Simulation summary

* In3TeSeS in Cm, at 3 GPa: HSE06@PBE computed smallest valence-to-conduction band gap at the same k-point 0.907 eV